{"formula": "thermal ALD recipe for Ir on Ir(111) (Ir(Me-amd)(CO)2 pulse, purge, O3 pulse, purge)", "case": "doses: 10 Pa for 2 s then 100 Pa for 10 s, with 5 s purges, Me-amd: N,N'-dimethylacetamidinate", "xc": "a mean-field microkinetic model on rev-vdW-DF2 (worse than guessing on published processes)", "remark": "this model missed its lab check; the model has no sink for the precursor's carbon, so any that stays limits growth; saturation is unsure, as dense layers rebuild the surface; by-products leave only because the model's crowding weakens their binding; unlimited, CVD-like growth from an endless supply of gas, with solid C favoured", "net Ir atom uptake per ALD cycle at 400 °C [atoms/nm²]": 180}